Simulation summary

We ran DFT (r2SCAN) on Ca2Al3InO8 in Pm, no. 6 (remark: doubtful) and found that its directionally averaged hole effective mass (harmonic mean) is 1.450 m0.
We ran DFT (PBEsol) on Ca3SeC3 in P-6m2 and found that its directionally averaged hole effective mass (harmonic mean) is 0.587 m0, its GH is 31.06 GPa, its Young's modulus (Voigt–Reuss–Hill average) is 80.16 GPa, its C11 is 114.1 GPa and its C12 is 64.37 GPa.
When Be5Se2Te3 in I-4m2 is calculated with MS2, the directionally averaged hole effective mass (harmonic mean) is 0.359 m0.
We ran LAK on CsTl2NbTe4 in I-42m, no. 121 (remark: doubtful) and found that its directionally averaged hole effective mass (harmonic mean) is 0.538 m0.